Computed values

crystal  symmetry  case  functional  remark  result
cubic InP  F4̄3m  Se_P-V_In, charge -1, spin 1/2, about Cs symmetry, nucleus: P with 3 In at 2.55 Å, with the most spin  hybrid DFT (HSE06)  the isotropic part lacks core polarization  ³¹P Fermi contact hyperfine constant 285 MHz; anisotropic part of the ³¹P hyperfine tensor, (A∥ − a_iso)/2 239 MHz
gas-phase ion-pair formation e⁻ + Sc(SMe)3 → Sc(SMe)2⁺ + SMe⁻ + e⁻  -  -  ωB97M-V//ωB97X-D3(BJ)  not checked against measurements  minimum energy thermochemically required for the reaction at 0 K 7.98 eV
ZnGaInO₄  P2/m  point defect Li_Zn, Ga and Zn ordered in rows, charge -1, Cs symmetry, atom: the defect's Li, with 4 O as neighbours  HSE06 at r2SCAN's lattice  -  highest local vibrational mode (LVM) frequency with only this atom allowed to move 423 cm-1
ordered Ga₀.₂₅Al₀.₇₅P  P4̄3m  point defect Ru_Ga, atomically ordered alloy  G0W0 from r2SCAN + r2SCAN relaxation energies  less sure for a partly filled d or f shell; not converged with the cell's size; not checked against measurements  ε(0/+1) − Ev 1.23 eV
CaSi2  R-3m  antisite disorder, long-range order parameter 0.75, where 1 is ordered and 0 random  LDA on PBEsol geometries  the lattice partly rebuilt itself on relaxing  Fermi-level DOS per atom 0.28 states/(eV atom); excess energy per atom over the defect-free crystal 0.170 eV/atom
a-InGaZnO (In:Ga:Zn = 2:1:2)  -  O atom (bonded to 2 Ga and 2 Zn; 2.71 Å from the defect) at interstitial H (charge -1; as H on metal; nearest metals Zn at 1.7 Å, Ga at 2.0 Å, Zn at 2.0 Å, Ga at 3.1 Å and Zn at 3.2 Å)  DFT (r2SCAN)  such values missed their lab check; a learned potential made the glass; usually not the lowest form at this charge  ¹⁷O quadrupolar coupling constant C_Q 2.56 MHz; η (EFG) 0.83
o-HfO₂  Pca2₁  point defect La_Hf, net spin moment: 1 μB for charge 0, 0 μB for charge -1  DD-r2SCAN  the same atoms are lower as another defect; such values missed their lab check  effective phonon energy ħΩ in charge state 0, along the 0/-1 configuration coordinate 29 meV; structural relaxation energy of the q = -1 state from the atomic positions of the q = 0 state 1.61 eV; Huang–Rhys factor in charge state -1, starting from the geometry of charge state 0 45; effective phonon energy ħΩ in charge state -1, along the 0/-1 configuration coordinate 31 meV; photoluminescence linewidth at 0 K for recombination of a conduction-band electron with the defect in charge state 0 0.64 eV
the reaction AlHI* → AlI* + H* on Al/Cu-terminated θ-CuAl2(101)  -  -  r2SCAN+rVV10//rev-vdW-DF2  this method puts whole depositions too far uphill  ΔE_rxn (species adsorbed separately) -0.35 eV